Simulation summary

Task: estimate the r²SCAN+U result for the usovite-type Ba2CaCoV2F14 (100) surface (half a plane of F termination above Ba, from the bulk band edges).
Answer: electron affinity 3.05 eV

Task: estimate the HSE result for the tetragonal Ba6Fe8S15 (110) surface [I4/m, no. 87] (S termination above Ba, from the bulk band edges).
Answer: electron affinity 3.50 eV

Task: estimate the HSE result for the (01-15) surface of BiSiTe3 [R-3] (ending in Te over Te, Bi, Si and Te, from the bulk band edges).
Answer: electron affinity 3.97 eV

Task: estimate the r²SCAN result for the (101) surface of keatite (SiO2) [P43212] (ending in SiO over O, from the bulk band edges).
Answer: electron affinity 2.39 eV
As measured, SiO2 (amorphous) has an electron affinity of 0.9 eV (300 K, approximate).